- CdB2SiO6 (R-3): DFT-LDA orientationally averaged effective hole mass (harmonic average) 1.656 m0